First-principles data

r2SCAN predicts that a neutral missing Ag atom in SrAg$_2$ (Imma, orthorhombic) (24 atoms per supercell) (remark: doubtful: the average over energy may be far from the value at the Fermi level itself, and can even change the other way) has an electronic density of states near the Fermi level (within about 0.4 eV) of 0.372 states/eV per atom.

r²SCAN+rVV10 gives a substitutional S impurity at the N site (next to 6 Zr) in Hf$_2$Zr$_2$CN$_3$ (R3m, rhombohedral) (substituted fraction x = 1/12) an electronic density of states near the Fermi level (within about 0.4 eV) of 0.249 states/eV per atom.

LDA predicts that Ta2ZrPtSe8 (C2) has an electronic density of states near the Fermi level (within about 0.4 eV) of 0.518 states/eV per atom.

PBE gives Zn substituting for Co (site 3 of 3) in Fe9Co7 (Pm-3m) (1 in 14) an electronic density of states near the Fermi level (within about 0.4 eV) of 0.622 states/eV per atom, a spin polarization around the Fermi energy of -43.62 %, a total spin moment m$_s$ of the cell of 71.49 μB and a highest spin magnetic moment among all atomic sites of 2.789 μB.

r²SCAN+SOC gives Hf$_2$Ta$_3$C$_5$ (R-3m, rhombohedral) an electronic density of states near the Fermi level (within about 0.4 eV) of 0.249 states/eV per atom.

r2SCAN gives a neutral missing Pb atom (next to 4 C) in Pb$_4$C$_3$Ge (P-4m2, tetragonal) (32 atoms per supercell) (remark: doubtful) an electronic density of states near the Fermi level (within about 0.4 eV) of 0.240 states/eV per atom.

r2SCAN gives Sb substituting for Mo (site 2 of 2) in W2MoN3 (P3m1) (1 in 8) an electronic density of states near the Fermi level (within about 0.4 eV) of 0.549 states/eV per atom.

PBEsol predicts that a neutral Si self-interstitial in α-ThSi2-type lanthanum disilicide (30 atoms per supercell) has an electronic density of states near the Fermi level (within about 0.4 eV) of 0.485 states/eV per atom.

r2SCAN predicts that a substitutional O impurity at the N site (site 2 of 5) in Zr$_8$C$_3$N$_5$ (Cm, monoclinic) (x_O = 20%) has an electronic density of states near the Fermi level (within about 0.4 eV) of 0.260 states/eV per atom.

r2SCAN gives Ta2AgCu3 (P3m1) an electronic density of states near the Fermi level (within about 0.4 eV) of 0.543 states/eV per atom.

PBE predicts that a substitutional I impurity at the Te site (site 1 of 2) in Pt$_3$Se$_4$Te$_2$ (P3m1, trigonal) (substituted fraction x = 1/8) has an electronic density of states near the Fermi level (within about 0.4 eV) of 0.335 states/eV per atom.

PBEsol predicts that a neutral missing Hf atom in Ti$_2$HfCN$_2$ (Imm2, orthorhombic) (30 atoms per supercell) has an electronic density of states near the Fermi level (within about 0.4 eV) of 0.271 states/eV per atom.

PBEsol predicts that InBAl$_2$Sb$_4$ (Pmm2, orthorhombic) has an electronic density of states near the Fermi level (within about 0.4 eV) of 0.060 states/eV per atom.

PBEsol predicts that a substitutional C impurity at the N site (site 1 of 3) in HfNb$_2$Mo$_3$N$_6$ (P-6m2, hexagonal) (x_C = 16.7%) has an electronic density of states near the Fermi level (within about 0.4 eV) of 0.407 states/eV per atom.

PBE gives MoSiC2 (P63mc) (remark: doubtful: the average over energy may be far from the value at the Fermi level itself, and can even change the other way) an electronic density of states near the Fermi level (within about 0.4 eV) of 0.462 states/eV per atom.

GFN1-xTB (tight binding) gives Li3Ti8O16 (P-4m2) an electronic density of states near the Fermi level (within about 0.4 eV) of 0.438 states/eV per atom.